Relaxed structures from a DFT study of Ga on Si's site at the perfect screw dislocation in Si (Fd-3m)

They can include metastable forms and reference structures, such as a clean host or a free molecule. Learned potentials proposed many of the starting structures, and made any amorphous part.

The defect in the dipole's cell (GaSi575, charge +1), relaxed in r2SCAN:
576
Lattice="20.3435 -18.8596 1.9249 19.8426 18.8596 -1.9245 0 0 15.3992" pbc="T T T"
Si 28.891 9.814 -0.962
Si 13.283 8.966 -0.687
Si 26.656 9.075 -0.741
Si 13.277 6.611 -0.622
Si 15.503 9.772 -0.551
Si 24.412 13.008 -0.58
Si 17.761 5.877 -0.462
Si 24.434 5.94 -0.549
Si 19.979 6.682 -0.454
Si 19.972 9.04 -0.497
Si 22.194 9.843 -0.541
Si 15.503 12.131 -0.519
Si 22.189 12.203 -0.488
Si 17.721 12.933 -0.446
Si 17.788 3.522 -0.319
Si 17.702 15.289 -0.314
Si 19.913 16.104 -0.294
Si 15.73 0.364 -0.025
Si 39.064 0.386 0.007
Si 19.853 18.457 -0.045
Si 13.566 -0.452 0.051
Si 5.596 0.442 0.08
Si 28.803 0.542 0.26
Si 24.652 -3.491 0.409
Si 13.501 -2.811 0.363
Si 5.486 2.787 0.361
Si 34.526 3.47 0.384
Si 32.307 2.65 0.504
Si 11.316 -3.701 0.644
Si 26.867 -2.672 0.564
Si 7.716 3.513 0.612
Si 11.305 -6.021 0.717
Si 7.709 5.888 0.709
Si 30.018 6.669 0.84
Si 29.142 -9.027 0.929
Si 29.144 -6.661 0.851
Si 30.022 9.028 0.915
Si 9.054 -6.686 1.04
Si 9.926 9.02 0.977
Si 9.924 6.655 1.056
Si 31.361 -5.899 1.188
Si 27.756 3.68 1.229
Si 27.766 6 1.159
Si 12.161 9.764 1.196
Si 25.546 9.847 1.233
Si 31.352 -3.525 1.283
Si 14.407 5.845 1.348
Si 25.544 12.213 1.296
Si 6.762 -2.664 1.376
Si 12.201 2.679 1.353
Si 16.629 6.645 1.44
Si 23.323 6.704 1.398
Si 16.624 9.003 1.389
Si 23.318 9.064 1.367
Si 18.845 9.805 1.429
Si 14.38 12.913 1.394
Si 4.545 -3.487 1.498
Si 33.583 -2.802 1.531
Si 25.557 2.81 1.495
Si 14.421 3.486 1.496
Si 21.102 5.904 1.476
Si 18.838 12.162 1.473
Si 21.055 12.966 1.46
Si 10.282 -0.55 1.605
Si 18.913 2.736 1.638
Si 21.124 3.546 1.612
Si 21.029 15.322 1.603
Si 33.479 -0.456 1.803
Si 25.495 0.473 1.832
Si 23.345 -0.367 1.909
Si 2.198 0.416 1.905
Si 12.4 0.354 1.886
Si 18.984 0.384 1.908
Si 35.702 0.359 1.905
Si 16.778 -0.43 1.958
Si 6.675 -0.338 2.028
Si 19.159 -16.121 2.181
Si 21.369 -15.306 2.203
Si 21.292 -3.53 2.218
Si 16.83 -2.784 2.191
Si 21.349 -12.949 2.336
Si 19.091 -6.696 2.343
Si 14.618 -3.588 2.293
Si 23.504 -2.711 2.275
Si 35.655 2.703 2.261
Si 4.361 3.576 2.287
Si 16.882 -12.22 2.373
Si 23.566 -12.145 2.413
Si 16.876 -9.86 2.425
Si 23.567 -9.784 2.447
Si 19.097 -9.055 2.386
Si 14.63 -5.944 2.422
Si 21.309 -5.889 2.358
Si 14.659 -13.025 2.461
Si 25.795 -6.616 2.525
Si 10.152 -2.774 2.512
Si 31.16 3.491 2.545
Si 12.414 -9.091 2.62
Si 25.785 -8.975 2.588
Si 12.415 -6.742 2.629
Si 28.034 -3.467 2.615
Si 28.028 -5.843 2.718
Si 28.855 0.557 2.744
Si 8.812 2.87 2.658
Si 31.159 5.852 2.69
Si 8.709 0.564 2.932
Si 28.893 9.825 2.895
Si 7.934 -5.869 3.031
Si 11.057 5.851 3.047
Si 32.508 -6.745 3.112
Si 28.92 2.855 3.058
Si 26.664 6.708 3.146
Si 26.662 9.068 3.136
Si 7.944 -3.499 3.153
Si 30.253 -2.766 3.228
Si 11.059 3.484 3.187
Si 13.281 6.635 3.233
Si 13.277 8.998 3.168
Si 24.44 5.927 3.319
Si 15.503 9.781 3.299
Si 22.191 9.835 3.306
Si 15.497 12.138 3.331
Si 24.408 12.997 3.259
Si 34.713 -3.59 3.448
Si 24.458 3.566 3.445
Si 17.754 5.869 3.386
Si 19.974 6.675 3.393
Si 19.969 9.033 3.351
Si 22.187 12.195 3.359
Si 17.716 12.94 3.405
Si 36.925 -2.785 3.55
Si 3.395 -2.719 3.479
Si 15.561 2.698 3.476
Si 17.776 3.511 3.526
Si 17.694 15.297 3.539
Si 22.245 2.766 3.556
Si 19.905 16.107 3.561
Ga 26.809 -0.337 3.704
Si 3.242 -0.377 3.821
Si 36.876 -0.431 3.782
Si 15.601 0.355 3.833
Si 22.292 0.414 3.831
Si 39.082 0.383 3.833
Si 19.833 18.458 3.829
Si 13.376 -0.459 3.933
Si 20.102 -0.4 3.861
Si 5.406 0.437 3.898
Si 32.523 0.354 3.857
Si 22.495 -16.092 4.103
Si 18.03 -15.347 4.137
Si 17.952 -3.567 4.13
Si 20.164 -2.753 4.112
Si 30.403 -0.536 4.108
Si 13.487 -2.804 4.211
Si 5.472 2.797 4.213
Si 34.519 3.486 4.248
Si 18.007 -12.989 4.278
Si 24.688 -12.928 4.34
Si 20.226 -12.182 4.27
Si 20.219 -9.823 4.313
Si 15.755 -6.724 4.335
Si 22.436 -6.659 4.307
Si 17.973 -5.923 4.262
Si 24.656 -3.487 4.263
Si 13.544 -12.238 4.432
Si 15.759 -9.081 4.366
Si 22.44 -9.02 4.358
Si 24.655 -5.853 4.411
Si 26.871 -2.697 4.444
Si 32.298 2.679 4.38
Si 26.909 -12.145 4.513
Si 13.541 -9.886 4.499
Si 26.911 -9.788 4.527
Si 11.256 -3.527 4.458
Si 7.657 3.687 4.498
Si 11.264 -5.903 4.554
Si 7.669 6.007 4.574
Si 29.148 -6.678 4.702
Si 30.019 6.645 4.68
Si 29.14 -9.038 4.774
Si 9.929 9.028 4.829
Si 30.017 9.01 4.759
Si 9.049 -6.67 4.898
Si 9.921 6.67 4.901
Si 31.401 -6.017 5.024
Si 27.803 5.867 5.021
Si 31.414 -3.698 5.093
Si 27.814 3.486 5.106
Si 12.159 9.777 5.072
Si 25.532 9.867 5.08
Si 25.53 12.223 5.149
Si 6.772 -2.696 5.196
Si 12.211 2.649 5.23
Si 14.406 5.832 5.195
Si 23.314 6.703 5.248
Si 16.625 9 5.237
Si 23.313 9.064 5.217
Si 4.551 -3.504 5.335
Si 14.429 3.469 5.349
Si 21.095 5.905 5.326
Si 16.628 6.64 5.289
Si 18.847 9.804 5.277
Si 18.842 12.163 5.319
Si 14.382 12.914 5.254
Si 21.062 12.969 5.308
Si 33.6 -2.812 5.379
Si 25.582 2.759 5.365
Si 21.04 15.328 5.448
Si 8.688 0.533 5.453
Si 18.903 2.736 5.484
Si 21.115 3.548 5.459
Si 33.676 -0.453 5.692
Si 6.571 -0.372 5.732
Si 18.963 0.383 5.734
Si 25.666 0.405 5.693
Si 16.774 -0.435 5.76
Si 23.451 -0.371 5.774
Si 2.196 0.414 5.804
Si 35.837 0.36 5.77
Si 12.296 0.323 5.88
Si 19.165 -16.125 6.025
Si 21.376 -15.315 6.049
Si 16.822 -2.786 6.031
Si 14.611 -3.594 6.138
Si 21.287 -3.53 6.071
Si 23.501 -2.721 6.128
Si 35.676 2.701 6.104
Si 4.357 3.574 6.143
Si 21.353 -12.958 6.184
Si 16.883 -12.213 6.226
Si 19.098 -9.052 6.238
Si 19.09 -6.694 6.198
Si 21.309 -5.889 6.21
Si 14.662 -13.016 6.322
Si 23.571 -12.156 6.263
Si 16.877 -9.855 6.278
Si 23.564 -9.798 6.296
Si 14.628 -5.95 6.263
Si 12.406 -9.092 6.443
Si 25.789 -9.017 6.433
Si 12.405 -6.734 6.431
Si 25.787 -6.654 6.37
Si 28.016 -3.533 6.434
Si 8.82 2.756 6.365
Si 31.124 3.476 6.425
Si 10.161 -2.884 6.504
Si 31.135 5.846 6.547
Si 28.016 -5.891 6.576
Si 30.356 -0.579 6.636
Si 28.89 9.811 6.738
Si 10.263 -0.578 6.782
Si 7.917 -5.864 6.89
Si 30.259 -2.885 6.934
Si 11.04 5.847 6.89
Si 26.655 6.716 6.946
Si 32.504 -6.728 7.008
Si 7.914 -3.498 7.032
Si 11.027 3.479 7.009
Si 13.283 8.966 7.013
Si 26.656 9.067 6.958
Si 28.913 2.747 7.06
Si 13.276 6.61 7.077
Si 15.502 9.772 7.148
Si 24.412 13.007 7.119
Si 17.76 5.877 7.238
Si 24.44 5.92 7.156
Si 19.978 6.681 7.246
Si 19.971 9.039 7.203
Si 22.194 9.841 7.158
Si 15.503 12.13 7.18
Si 22.189 12.202 7.211
Si 34.71 -3.591 7.304
Si 3.414 -2.721 7.321
Si 15.577 2.705 7.335
Si 24.451 3.558 7.286
Si 17.721 12.933 7.254
Si 36.92 -2.784 7.411
Si 22.237 2.762 7.396
Si 17.786 3.521 7.381
Si 17.702 15.289 7.386
Si 19.913 16.104 7.406
Si 32.39 0.318 7.554
Si 22.268 0.406 7.647
Si 3.372 -0.376 7.679
Si 20.067 -0.404 7.693
Si 26.657 -0.378 7.722
Si 36.88 -0.434 7.684
Si 15.729 0.363 7.675
Si 39.066 0.386 7.709
Si 19.855 18.457 7.656
Si 13.565 -0.452 7.75
Si 5.596 0.441 7.779
Si 22.489 -16.091 7.964
Si 18.042 -15.34 7.983
Si 17.938 -3.566 7.978
Si 20.148 -2.756 7.959
Si 28.781 0.525 7.974
Si 18.014 -12.985 8.125
Si 20.231 -12.18 8.117
Si 17.961 -5.923 8.112
Si 24.647 -3.503 8.106
Si 13.5 -2.812 8.063
Si 5.486 2.786 8.061
Si 34.525 3.468 8.085
Si 24.689 -12.929 8.2
Si 20.223 -9.823 8.161
Si 15.749 -9.084 8.217
Si 22.443 -9.02 8.207
Si 15.742 -6.726 8.186
Si 22.438 -6.661 8.156
Si 32.306 2.644 8.202
Si 13.524 -12.233 8.285
Si 13.522 -9.869 8.347
Si 24.659 -5.863 8.256
Si 11.315 -3.703 8.344
Si 26.87 -2.702 8.26
Si 7.716 3.511 8.312
Si 26.903 -12.129 8.411
Si 26.909 -9.779 8.405
Si 11.304 -6.023 8.417
Si 7.709 5.886 8.409
Si 30.015 6.666 8.538
Si 29.146 -9.043 8.633
Si 29.15 -6.683 8.559
Si 30.02 9.026 8.615
Si 9.053 -6.689 8.739
Si 9.927 9.013 8.682
Si 9.924 6.651 8.758
Si 31.362 -5.903 8.889
Si 27.753 3.678 8.93
Si 27.763 5.998 8.86
Si 12.161 9.761 8.896
Si 25.546 9.846 8.93
Si 31.355 -3.528 8.978
Si 14.406 5.844 9.047
Si 25.544 12.212 8.995
Si 6.762 -2.664 9.076
Si 12.2 2.679 9.053
Si 16.628 6.646 9.139
Si 23.322 6.701 9.095
Si 16.623 9.003 9.089
Si 23.318 9.062 9.064
Si 18.844 9.805 9.128
Si 14.38 12.912 9.094
Si 4.545 -3.487 9.197
Si 33.585 -2.803 9.23
Si 25.568 2.789 9.218
Si 14.42 3.486 9.195
Si 21.102 5.902 9.175
Si 18.837 12.162 9.172
Si 21.055 12.967 9.159
Si 10.282 -0.55 9.303
Si 18.912 2.735 9.337
Si 21.123 3.543 9.313
Si 21.029 15.323 9.302
Si 33.475 -0.457 9.502
Si 23.335 -0.382 9.622
Si 2.2 0.416 9.606
Si 12.399 0.355 9.585
Si 18.976 0.384 9.614
Si 25.5 0.429 9.559
Si 35.7 0.358 9.605
Si 16.772 -0.432 9.66
Si 6.675 -0.338 9.727
Si 19.159 -16.121 9.881
Si 21.369 -15.306 9.903
Si 21.278 -3.538 9.916
Si 16.826 -2.785 9.892
Si 21.348 -12.95 10.036
Si 19.087 -6.7 10.043
Si 14.615 -3.589 9.993
Si 23.488 -2.725 9.969
Si 35.657 2.703 9.961
Si 4.361 3.576 9.987
Si 16.88 -12.222 10.073
Si 23.566 -12.147 10.113
Si 16.874 -9.862 10.125
Si 23.566 -9.788 10.147
Si 19.095 -9.058 10.086
Si 14.628 -5.945 10.123
Si 21.305 -5.894 10.058
Si 14.657 -13.028 10.161
Si 25.792 -6.626 10.224
Si 10.152 -2.774 10.211
Si 31.156 3.478 10.246
Si 12.412 -9.093 10.32
Si 25.785 -8.982 10.288
Si 12.414 -6.744 10.329
Si 28.042 -3.496 10.299
Si 28.029 -5.863 10.419
Si 8.812 2.869 10.358
Si 31.152 5.844 10.388
Si 28.807 0.557 10.499
Si 8.709 0.563 10.633
Si 28.892 9.827 10.594
Si 7.933 -5.869 10.73
Si 11.057 5.85 10.749
Si 32.509 -6.748 10.812
Si 28.908 2.864 10.771
Si 26.662 6.715 10.845
Si 26.662 9.072 10.835
Si 7.944 -3.499 10.852
Si 30.254 -2.775 10.925
Si 11.058 3.484 10.889
Si 13.281 6.635 10.934
Si 13.277 8.997 10.869
Si 24.439 5.931 11.017
Si 19.969 9.034 11.049
Si 15.502 9.781 11
Si 22.19 9.838 11.002
Si 15.497 12.138 11.031
Si 24.408 12.998 10.958
Si 34.712 -3.591 11.148
Si 24.456 3.574 11.144
Si 17.753 5.869 11.084
Si 19.973 6.675 11.092
Si 22.187 12.197 11.056
Si 17.716 12.94 11.105
Si 36.925 -2.786 11.25
Si 3.395 -2.719 11.178
Si 15.559 2.698 11.175
Si 17.775 3.512 11.226
Si 17.694 15.297 11.239
Si 22.245 2.766 11.257
Si 19.905 16.107 11.26
Si 26.775 -0.338 11.42
Si 3.243 -0.377 11.521
Si 36.876 -0.431 11.481
Si 15.596 0.356 11.534
Si 22.288 0.415 11.538
Si 32.504 0.356 11.549
Si 39.082 0.384 11.532
Si 19.833 18.458 11.529
Si 13.373 -0.459 11.633
Si 20.099 -0.402 11.562
Si 5.407 0.438 11.598
Si 22.496 -16.092 11.803
Si 18.031 -15.346 11.837
Si 17.95 -3.569 11.831
Si 20.16 -2.755 11.813
Si 30.386 -0.551 11.825
Si 13.486 -2.803 11.912
Si 5.473 2.797 11.913
Si 34.521 3.486 11.946
Si 18.007 -12.988 11.977
Si 24.688 -12.929 12.04
Si 20.227 -12.18 11.97
Si 20.221 -9.821 12.013
Si 15.753 -6.726 12.035
Si 22.44 -6.654 12.006
Si 17.971 -5.925 11.963
Si 24.641 -3.482 11.953
Si 13.539 -12.244 12.131
Si 15.756 -9.084 12.066
Si 22.443 -9.015 12.058
Si 24.662 -5.847 12.106
Si 26.86 -2.662 12.079
Si 32.3 2.68 12.082
Si 26.91 -12.146 12.213
Si 13.538 -9.89 12.199
Si 26.911 -9.791 12.228
Si 11.255 -3.527 12.158
Si 7.657 3.687 12.198
Si 11.264 -5.902 12.253
Si 7.669 6.007 12.274
Si 29.148 -6.681 12.406
Si 30.021 6.651 12.38
Si 29.139 -9.04 12.476
Si 9.929 9.03 12.53
Si 30.019 9.014 12.458
Si 9.049 -6.669 12.598
Si 9.92 6.671 12.603
Si 31.401 -6.02 12.724
Si 27.804 5.886 12.722
Si 31.412 -3.701 12.796
Si 27.813 3.513 12.814
Si 12.159 9.777 12.772
Si 25.531 9.872 12.779
Si 25.53 12.226 12.848
Si 6.772 -2.696 12.896
Si 12.211 2.649 12.93
Si 14.406 5.833 12.895
Si 23.31 6.716 12.942
Si 16.625 9 12.936
Si 23.31 9.072 12.913
Si 4.552 -3.503 13.035
Si 14.429 3.47 13.049
Si 21.095 5.908 13.024
Si 16.628 6.64 12.989
Si 18.848 9.804 12.976
Si 18.842 12.163 13.018
Si 14.381 12.915 12.954
Si 21.063 12.97 13.007
Si 33.598 -2.811 13.078
Si 25.582 2.789 13.069
Si 21.04 15.328 13.147
Si 8.689 0.534 13.154
Si 18.903 2.737 13.181
Si 21.113 3.551 13.158
Si 33.665 -0.451 13.386
Si 6.571 -0.372 13.432
Si 18.959 0.385 13.432
Si 25.696 0.445 13.365
Si 16.771 -0.435 13.459
Si 23.468 -0.368 13.464
Si 2.196 0.415 13.504
Si 35.831 0.361 13.464
Si 12.296 0.324 13.581
Si 19.166 -16.125 13.725
Si 21.377 -15.314 13.748
Si 16.823 -2.785 13.732
Si 14.612 -3.593 13.837
Si 21.293 -3.525 13.77
Si 23.508 -2.711 13.827
Si 35.676 2.702 13.803
Si 4.357 3.576 13.843
Si 21.354 -12.956 13.884
Si 16.883 -12.212 13.926
Si 19.099 -9.049 13.938
Si 19.094 -6.691 13.897
Si 21.314 -5.883 13.91
Si 14.662 -13.016 14.021
Si 23.572 -12.153 13.962
Si 16.878 -9.854 13.977
Si 23.567 -9.795 13.996
Si 14.629 -5.949 13.963
Si 12.407 -9.09 14.142
Si 25.792 -9.01 14.131
Si 12.406 -6.732 14.131
Si 25.788 -6.646 14.069
Si 28.007 -3.491 14.127
Si 8.82 2.757 14.065
Si 31.129 3.484 14.123
Si 10.162 -2.883 14.204
Si 31.138 5.853 14.246
Si 28.011 -5.859 14.26
Si 30.365 -0.577 14.336
Si 10.263 -0.577 14.483
Si 7.917 -5.863 14.589
Si 30.258 -2.881 14.635
Si 11.041 5.847 14.59
Si 26.655 6.726 14.649
Si 32.503 -6.728 14.709
Si 7.915 -3.497 14.732
Si 11.027 3.479 14.709
Si 28.921 2.761 14.754
Si 34.709 -3.591 15.004
Si 3.414 -2.72 15.02
Si 15.578 2.706 15.034
Si 24.443 3.59 14.978
Si 36.919 -2.784 15.11
Si 22.236 2.769 15.095
Si 32.395 0.323 15.256
Si 22.278 0.414 15.335
Si 3.372 -0.376 15.378
Si 20.074 -0.4 15.383
Si 36.876 -0.433 15.379
Si 26.668 -0.347 15.411
Si 22.49 -16.09 15.663
Si 18.042 -15.339 15.682
Si 17.945 -3.562 15.678
Si 20.157 -2.751 15.66
Si 18.015 -12.984 15.824
Si 20.232 -12.178 15.815
Si 17.965 -5.92 15.811
Si 24.69 -12.927 15.899
Si 20.225 -9.82 15.86
Si 15.752 -9.081 15.916
Si 22.445 -9.015 15.905
Si 15.746 -6.723 15.885
Si 22.442 -6.656 15.856
Si 13.527 -12.229 15.984
Si 13.524 -9.865 16.046
Si 24.663 -5.852 15.954
Si 26.904 -12.125 16.111
Si 26.908 -9.773 16.104
